First-principles data

With PBE+D3(BJ), we obtain for Ta2W2S7Se [P3m1, trigonal] a ΔE_f of -1.0 eV per atom. Calculations on W3MoO12 [P4, tetragonal] with AM05 (remark: doubtful: it includes the strain energy of another functional's geometry) yield a ΔE_f of -2.2 eV per atom. With GGA-PBE, we obtain for CdSnO3 [Cm, monoclinic] a ΔE_f of -1.3 eV per atom. Calculations on AlB3N3Sb [Imm2] with DFT-LDA (remark: doubtful: it includes the strain energy of another functional's geometry) yield a ΔE_f of -0.6 eV per atom. Calculations on CdGeO2 [Pnma, orthorhombic] with rev-vdW-DF2 yield a ΔE_f of -1.1 eV per atom. With GGA-PBE, we obtain for Pb2CdS3 [P-3m1, trigonal] a ΔE_f of -0.5 eV per atom. With PET-MAD-S 1.6 (machine-learned potential), we obtain for GaAlAsSb [R3m, rhombohedral] a ΔE_f of -0.4 eV per atom. With GGA-PBE, we obtain for orthorhombic ZnGeN2 [Pna21] (remark: doubtful: it includes the strain energy of another functional's geometry) a ΔE_f of -0.2 eV per atom. Calculations on Sc2AlN3 [I4/mmm, tetragonal] with r²SCAN (remark: doubtful: it includes the strain energy of another functional's geometry) yield a ΔE_f of -1.8 eV per atom. Calculations on MgCdZn2S4 [Pm] with PET-MAD-S 1.6+D3(BJ) (machine-learned potential) yield a ΔE_f of -1.2 eV per atom. With GGA-PBEsol, we obtain for TaVC2 [P-6] a ΔE_f of 0.0 eV per atom. With r²SCAN+rVV10, we obtain for CoNi4Si10 [R-3m, rhombohedral] (remark: doubtful: it includes the strain energy of another functional's geometry) a ΔE_f of -0.4 eV per atom. Calculations on InGa3Sb4 [P-43m, cubic] with GGA-PBEsol (remark: doubtful: it includes the strain energy of another functional's geometry) yield a ΔE_f of -0.1 eV per atom. Calculations on spinel CdIn2O4 [Fd-3m] with r²SCAN (remark: doubtful: it includes the strain energy of another functional's geometry) yield a ΔE_f of -1.7 eV per atom. With r²SCAN, we obtain for YInN2 [Cmmm] (remark: doubtful: it includes the strain energy of another functional's geometry) a ΔE_f of -1.0 eV per atom. Calculations on Zn2PI [P3m1, trigonal] with PET-OMAD-S (machine-learned potential) yield a ΔE_f of -0.3 eV per atom. In the lab, Fe5Si3 (P63/mcm) shows a formation enthalpy of -245 kJ/mol (298 K). Calculations on xifengite (Fe5Si3) with vdW-DF-C09 yield a ΔE_f of -0.4 eV per atom. With PET-OMat-S (machine-learned potential), we obtain for TaHfSi [P3212, trigonal] a ΔE_f of -0.3 eV per atom. With GGA-PBE, we obtain for Er4FeNi6Ga6 [Im-3m] a ΔE_f of -0.3 eV per atom. With SCAN, we obtain for Hf2Zr2CN3 [R-3m, rhombohedral] (remark: doubtful: it includes the strain energy of another functional's geometry) a ΔE_f of -1.8 eV per atom. With TPSS, we obtain for WMoO6 [P4/n, tetragonal] (remark: doubtful: it includes the strain energy of another functional's geometry) a ΔE_f of -2.0 eV per atom. With GGA-PBE, we obtain for Bi4S3Te3 [Immm, orthorhombic] a ΔE_f of 0.0 eV per atom. With rev-vdW-DF2, we obtain for Pb2TeS [Cm, monoclinic] (remark: doubtful: it includes the strain energy of another functional's geometry) a ΔE_f of -0.5 eV per atom. With GGA-PBE, we obtain for TiHI [P63/mmc, hexagonal] a ΔE_f of -0.1 eV per atom.